Computed values

the exchange reaction Rh(CH2CHCH2)3(g) + Al(CH3)3(g) → Rh(CH2CHCH2)2(CH3)(g) + Al(CH2CHCH2)(CH3)2(g) was studied in PBE0-D3(BJ)//ωB97X-D3(BJ) (remark: not checked against measurements), where its enthalpy change from reactants to products at 298 K equals 66.3 kJ mol⁻¹. Within rev-vdW-DF2, Ni(PF3)4 on Ni/Si-terminated NiSi(111) with 13.0 preadsorbed Si atoms per nm² (surface cell area 1.54 nm²) (remark: this method missed its lab check on clean surfaces; the search may have missed a lower arrangement of the layer) is found to have an adsorption energy ΔE_ads (exothermic negative) of -0.56 eV and a change in E_ads with respect to the pristine surface (positive = less strongly bound) of -0.03 eV. the α-Al2O3(0001)-supported Ir_4 cluster (bare support) (minimum-energy configuration found, non-reacted with the surface) was studied in rev-vdW-DF2 (remark: the same calculation in r2SCAN+rVV10 missed its lab check; the flat form isn't level), where its binding energy per atom relative to isolated adatoms (positive = bound) equals 2.50 eV, its E_(N−1) + E_1 − E_N (adsorbed clusters and isolated adatom) equals 3.64 eV, its formation energy per atom relative to the bulk metal equals 2.86 eV, its per-atom atomisation energy of the adsorbed cluster into gas-phase atoms, leaving the clean slab equals 4.84 eV and its energy required to break up into separate 2- and 2-atom clusters on the surface equals 3.48 eV. Within scalar-relativistic r²SCAN, an isolated neutral Ti–Mn atom pair (most stable electronic state found, plus sign indicates excess positive charge on the Mn side) is found to have a μ at 0.5 Å separation of -1.01 D, a μ at 0.6 Å separation of -0.19 D, a μ at 0.7 Å separation of -0.22 D, a μ at 0.8 Å separation of -0.81 D, a μ at 0.9 Å separation of -1.69 D and a μ at 1 Å separation of -2.16 D. antipolar o-ZrO2 (Pbca) with 3.12% Ba cation substitution compensated by 1.56% vacancies on the O sublattice (on a (001) polar-phase template at +3% epitaxial strain, in its own energetically favored orientation, one Zr31BaO63 quasirandom configuration) was studied in r²SCAN+rVV10, where its average AIM (Bader) charge of Ba equals 1.55 e, its average AIM (Bader) charge of Zr equals 2.68 e and its average AIM (Bader) charge of O equals -1.34 e. Within B2GP-PLYP-D3(BJ)//ωB97X-D3(BJ), electron-impact dissociative attachment of SnF(OH) gas forming Sn(OH) and F⁻ (remark: not checked against measurements) is found to have a thermochemical reaction threshold ΔE(0 K) of 1.94 eV. A surface Zr atom (bonded to 6 O, and to O of the adsorbate; 1.5 Å below the adsorbate-free surface's top heavy atom; one of 2 alike) beside reacted hexafluoroacetylacetone (enol) (split into C5HF6O2 (on Zr) and H (on O)) on hydroxylated monoclinic ZrO2 (-111) facet with 4.5 μ-OH groups per nm² (areal coverage of 0.75 per square nanometer) was studied in HSE06 ΔSCF on r²SCAN+rVV10 geometries (remark: its lab check passed, but had no case like this; its calibration, in a metal, may not carry over; other products may be lower; less sure for a transition metal in a compound), where its BE(Zr 3d5/2) relative to E_vac of the surface prior to adsorption (single-line experimental calibration) equals 186.23 eV. an extra Bi atom in hydrogenated amorphous silicon carbonitride (SiCN:H) with 39% H (charge -1, Fermi level at mid-gap, mean over cells' lowest sites) was studied in DD-PBE0 on r²SCAN geometries (remark: not checked against measurements; the glass is a bond-switching model), where its E_sol vs. isolated Bi atom equals 0.02 eV. A defect pair of a vacancy on the Ga sublattice and O-site N (VGa–NO) in monoclinic gallia (charge state -1, S = 1/2, at the Ga site coordinated by 4 O (mean bond length 1.84 Å) and the O site coordinated by 3 Ga (mean bond length 1.87 Å), approximately C1 symmetry) was studied in r²SCAN on HSE06 geometries (remark: this charge is never the stable one), where its total spin-up minus spin-down population of the Ga atoms equals 0.02 electrons, its total spin-up minus spin-down population of the N atoms equals 0.66 electrons and its total spin-up minus spin-down population of the O atoms equals 0.32 electrons. Within DFT (r2SCAN), an O vacancy holding one H in amorphous In-Ga-Zn oxide (In:Ga:Zn = 1:1:2) (mean over sites) (remark: a learned potential made the glass; not checked against measurements) is found to have an easiest single-hop barrier for conversion of metal-bound hydrogen to hydroxyl, charge state +1 of 1.16 eV and a minimum one-step diffusion barrier for H hopping between metal neighbors in the +1 charge state of 1.72 eV. the reaction cyclo[CH2CH2CH2CHCHCH]* → chd* + H* on Mo(110) (chd: 1,3-cyclohexadiene) was studied in rev-vdW-DF2, where its C–H distance in the transition state, breaking bond equals 1.50 Å, its ν_imag of the transition state (magnitude, slab frozen) equals 901 cm⁻¹, its net QTAIM charge on the adsorbate in the transition state equals -0.98 e and its E_ZPE(TS) − E_ZPE(IS) equals -0.13 eV. Within DFT (r2SCAN), a defect pair of the H interstitial and Hf-site Nb (H(i)–Nb(Hf)) in m-hafnium dioxide (charge 0, C1 symmetry, atom: the defect's H, with 1 Nb, 2 O and 1 Hf as neighbours) is found to have an Einstein frequency along the stiffest axis (all other atoms fixed) of 1931 cm⁻¹, a middle principal Einstein frequency of the atom with the rest of the lattice held fixed of 1213 cm⁻¹ and a single-atom vibrational frequency in the softest direction with all other atoms frozen of 960 cm⁻¹.